Computed values

When Ca2Ni3P4 (P-4m2) is calculated with LAK (remark: doubtful: it includes the strain energy of another functional's geometry), the formation enthalpy is -0.78 eV atom⁻¹.
We ran PET-OMAD-S (machine-learned potential) on Mo2TiSi2C5 (No. 160) (+2% biaxial strain in the (0001) plane) (remark: without LO-TO splitting) and found that its highest optical phonon frequency at Γ is 778 cm-1.
We ran PET-OMAD-S (machine-learned potential) on Sn2GeSiO8 (No. 35) and found that its mean atomic volume is 10.3 Å³ per atom.
When LiRbTeBr6 (No. 149) is calculated with PET-MAD-S 1.6 (machine-learned potential), the lowest optical-branch frequency at the BZ center (negative for an imaginary mode) is 32.99 cm-1.
When SnRaLi2Se4 (No. 121) is calculated with DFT-PBEsol, the single-crystal elastic constant C33 is 42.21 GPa, the single-crystal elastic constant C44 is 15.31 GPa, the Voigt-Reuss-Hill Poisson ratio ν_VRH is 0.293, the polycrystalline longitudinal sound velocity is 3.280 km s⁻¹, the v_t (polycrystal) is 1.773 km s⁻¹ and the Θ_D (elastic) is 195.8 K.
We ran DFT-r2SCAN on AlYTe2 (No. 6) and found that its K_0 is 53 GPa.
When CoIrF6 (R-3) (at 3 GPa) is calculated with DFT-r2SCAN, the density of states within about 0.2 eV of the Fermi energy is 0.512 states/eV per atom, the DOS spin polarization near E_F is -95.64 % and the largest local spin magnetic moment μ_spin is 2.839 Bohr magnetons.
We ran r²SCAN+rVV10 on Ag2BaSiSTe3 (No. 8) and found that its CBM effective mass is 0.46 m₀.
When BeCsBr3 (No. 12) is calculated with DFT-PBEsol, the mean electronic dielectric constant ε_∞ is 3.011 and the long-wavelength index of refraction (isotropic average) is 1.735.
When Lu3LaO6 (No. 31) is calculated with DFT-PBEsol, the mean atomic volume is 12.7 Å³ per atom.
When Zr3SSe5 (No. 156) (-1% biaxial strain in the (0001) plane) is calculated with rVV10, the mean atomic volume is 25.2 Å³ per atom.
We ran mBJ on Hg2CdS2Se (No. 160) and found that its reciprocal of the direction-averaged inverse hole effective mass is 0.299 m₀.
When AgCaGe (No. 194) is calculated with HISS+SOC (remark: doubtful), the density of states within about 0.2 eV of the Fermi energy is 0.454 states/eV per atom.
When Mg3HgSTe3 (No. 38) is calculated with DFT-HSE06, the calculated band-gap energy is 1.37 eV.
We ran DFT-HSE06 on VMoC (No. 11) and found that its formation enthalpy is -0.40 eV atom⁻¹.
We ran DFT-r2SCAN on Ni2YSi2 (No. 139) (+2% biaxial strain in the (110) plane) and found that its calculated band-gap energy is 0.00 eV.
We ran DFT-r2SCAN on HgPbS2 (No. 156) and found that its CBM effective mass is 0.18 m₀.
When AuLiP2 (No. 12) is calculated with DFT-PBEsol, the isotropic shear modulus μ (Hill approximation) is 26.97 GPa, the polycrystalline Young's modulus (Hill) is 67.68 GPa, the Voigt-Reuss-Hill Poisson ratio ν_VRH is 0.254, the polycrystalline longitudinal sound velocity is 3.692 km s⁻¹, the v_t (polycrystal) is 2.119 km s⁻¹ and the Θ_D (elastic) is 265.6 K.
When Zn2CuBa (No. 166) is calculated with OFR2, the calculated band-gap energy is 0.00 eV.
We ran DFT-r2SCAN on La2PtNiB2N2 (P-4m2) and found that its ρ(300 K) is 35.1 uOhm cm.
We ran r²SCAN+D3(BJ) on Al2NP (P3m1) (+1% biaxial strain in the (0001) plane) and found that its calculated band-gap energy is 0.38 eV.
We ran r²SCAN+rVV10 on Ba3Cu2AgO6 (C2/m) and found that its formation enthalpy is -1.81 eV atom⁻¹.
When PdNi2Na2Se4 (No. 12) is calculated with DFT-r2SCAN, the mean atomic volume is 21.4 Å³ per atom.
We ran DFT-HSE06 on rock-salt gallium arsenide (No. 225) and found that its density of states within about 0.2 eV of the Fermi energy is 0.486 states/eV per atom and its mean carrier speed at the Fermi energy is 9.847 10⁵ m/s.
When Al2Ni4TiSc (No. 123) is calculated with DFT-PBEsol, the lowest optical-branch frequency at the BZ center (negative for an imaginary mode) is 115.1 cm-1, the phonon-limited basal-plane resistivity at 300 K is 26.67 uOhm cm, the c-axis resistivity due to electron-phonon scattering at 300 K is 24.26 uOhm cm, the electron-phonon coupling strength λ is 0.427 and the electron MFP at 300 K is 4.469 nm.
When ZnCuAg4 (C2/m) is calculated with HISS, the lowest optical-branch frequency at the BZ center (negative for an imaginary mode) is 56.80 cm-1.
We ran DFT-PBEsol on CdSrO2 (No. 152) and found that its lowest optical-branch frequency at the BZ center (negative for an imaginary mode) is 23.50 cm-1, its mean electronic dielectric constant ε_∞ is 4.423 and its long-wavelength index of refraction (isotropic average) is 2.103.
When Rh2TiGe2 (No. 139) (+3% biaxial strain in the (001) plane) is calculated with DFT-r2SCAN, the density of states within about 0.2 eV of the Fermi energy is 0.678 states/eV per atom, the energy difference ΔE with respect to the unstrained lattice is 21.89 meV atom⁻¹ and the avg. in-plane stress (+ = tension) is 6.855 GPa.
When LiAg3I4 (I-42m) is calculated with PET-OMAD-S (machine-learned potential), the isotropic shear modulus μ (Hill approximation) is 5.21 GPa, the polycrystalline Young's modulus (Hill) is 14.56 GPa, the single-crystal elastic constant C11 is 27.67 GPa, the single-crystal elastic constant C12 is 21.80 GPa, the single-crystal elastic constant C13 is 21.68 GPa and the single-crystal elastic constant C33 is 27.51 GPa.
When HfRh2Pd (P4/mmm) is calculated with DFT-PBEsol, the calculated band-gap energy is 0.00 eV.
We ran WC on Sb3Se2 (No. 166) and found that its formation enthalpy is -0.14 eV atom⁻¹.
We ran MS1 on TaLaSr2O6 (No. 148) and found that its CBM effective mass is 0.77 m₀.